Q: What does r2SCAN ΔSCF on HSE06 geometries give for an O atom (bonded to 3 Al at 1.73 to 1.94 Å; 2.5 Å from the defect's centre; 5.1 Å into the amorphous Al2O3 from the interface) at an O vacancy (charge +2; 5.1 Å into the amorphous Al2O3 from the interface) in a stack of amorphous Al2O3 on amorphous InGaZnO4 (remark: atoms' shifts narrowly missed their lab check; one small model of the interface; includes a wider rearrangement of the stack; the band offset between the layers probably has the wrong sign)?
A: The ΔEB(O 1s) referenced to the average line position inside the a-InGaZnO4 layer without the defect is 0.89 eV.